Crystal, Space group, Case, Functional, Result
AgLaBaS₃, "Cmcm, orthorhombic", "chlorine atom occupying a sulfur lattice site (Cl_S) (5-fold site), 1/18 substitution", GGA-PBEsol, substitution energy E_sub 0.26 eV
Ga₃Fe, "P4₂/mnm, tetragonal", "tellurium atom occupying a gallium lattice site (Te_Ga) (3-fold site), 1/24 substitution", optPBE-vdW, theoretical ε(lowest unoccupied) − ε(highest occupied) 0.000 eV
Hf5In, P4/mmm, "(110) surface, 6.6 Å film", MS-B86bl, density of states within about 0.2 eV of the Fermi energy 1.074 states/eV per atom
α-Sn, -, "substitutional ruthenium atom (Ru_Sn), 1/32 substitution", SevenNet-l3i5 (machine-learned potential), substitution energy E_sub 1.59 eV
Pt₃V, "Pm-3m, cubic", "sodium atom occupying a platinum lattice site (Na_Pt), 1/24 substitution", GGA-PBEsol, substitution energy E_sub 1.93 eV
AlYO₃, -, "(010)-cut slab, slab thickness of about 11 Å, indexed in the ordered cell, O atoms nearest the surface replaced with Se", GGA-PBEsol, VBM depth below vacuum 5.33 eV
BeZnTe2, Pna21, "(010) surface, 4.1 Å film", HSE, theoretical bandgap 3.53 eV
Pt₄Ti₃ZrSi₄, "Pm, monoclinic", "tantalum atom occupying a titanium lattice site (Ta_Ti) (site 1 of 3), 1/6 substitution", GGA-PBEsol, density of states within about 0.4 eV of the Fermi energy 0.452 states/eV per atom